Within r2SCAN, the (010) surface of CaPtGe2 (Cmcm) (ending in CaGe2 over 2 Pt) is found to have a direction-averaged surface stress (tensile positive) of 1.7 N/m.